| Crystal | Case | Method | Remark | Result |
|---|---|---|---|---|
| Al-vacancy defect near the interface of pseudomorphically strained Al0.25Ga0.75N on GaN(0001) | Ga-polar (0001) GaN/Al0.25Ga0.75N interface 1, 1.6 Å into the Al0.25Ga0.75N, site with 4 N bonds | HISS | one site in one model; the same calculation in HSE06 missed its lab check | 0/-1 trap level above the GaN valence band edge 1.71 eV; -1/-2 trap level above the GaN valence band edge 2.22 eV; -2/-3 trap level above the GaN valence band edge 2.60 eV |
| cleavage of the Si-N bond in SiF3-N(SiH3)2 (a Si3N4 model cluster) by aqueous F⁻ | explicit solvation by 4 further H2O, 1 mol dm⁻³ etchant, by an associative mechanism | ωB97M-V/C-PCM//B3LYP-D4 | this method missed its lab check | fourth transition-state free energy with respect to infinitely separated reactants (silicon–nitrogen bond cleavage, 25 °C) -38.1 kJ mol⁻¹; Gibbs energy ΔG of the post-reactive complex relative to the reactants at infinite separation (25 °C) -63.8 kJ mol⁻¹ |
| pristine Rh(111) slab | band of the in-plane vibration of H bonded to three Rh (the higher in wavenumber of 2 such; one mode per cell) at the reacting site before the step Et* + H* → C2H6 (earlier: C2H6 dissociates at a bond to H), cell area 1.0 nm² | DFT (PBEsol) | such values missed their lab check in r2SCAN+rVV10 | ω_harm 869 cm⁻¹ |
| SiH3SiH2SiH2* on Co/Si-terminated CoSi(100) bearing 1.3 pre-adsorbed N,N′-diisopropylacetamidinate (iPr-amd) ligands per nm² | 1.56 nm² cell, iPr-amd: N,N'-diisopropylacetamidinate | optB88-vdW//rev-vdW-DF2 | the same calculation in rev-vdW-DF2 missed its lab check on clean surfaces; an adsorbate has partly split; an adsorbed state may be short-lived; the clean surface was searched harder than the layer; the clean surface's cell may differ in width | E_ads − E_ads(clean surface), positive if weaker 0.51 eV |
| threefold-coordinated Ge atom bonded to two Ge and one O, close to the GeO2/Ge(001) interface | 0.9 Å into the Ge from interface 1, total charge 0, reaction: Ge• + HF → Ge-F + H | RPBE | one path at one site in one model; an end point may not be fully relaxed; not checked against measurements | E(separated products) − E(separated reactants) 1.82 eV |
| clean (-111)-oriented monoclinic HfO2 surface | surface O atom (bonded to 2 Hf, and to Al of the adsorbate; level with the adsorbate-free surface's top heavy atom) beside intact adsorbed AlCl3, 0.76 nm⁻² coverage | r2SCAN+rVV10 | - | min. O-Hf bond distance 2.08 Å; maximum bond distance r_max(O–Hf) 2.16 Å; interatomic distance of the O-Al bond (substrate to adsorbate) 1.74 Å |
| complex of SnH(CH3)3 with BH2CH3 formed when Sn(CH3)4 and BH3 exchange ligands in the gas phase | in the singlet electronic state | ωB97M-V//ωB97X-D3(BJ) | not checked against measurements | H − H(separated reactants) at 298 K -70.3 kJ mol⁻¹ |
| reactant complex of the gas-phase protolysis SiH(N(CH3)2)3 + HCl → SiHCl(N(CH3)2)2 + HN(CH3)2 | in the singlet electronic state | PBE0-D3(BJ)//ωB97X-D3(BJ) | not checked against measurements | H − H(separated reactants) at 298 K -46.6 kJ mol⁻¹ |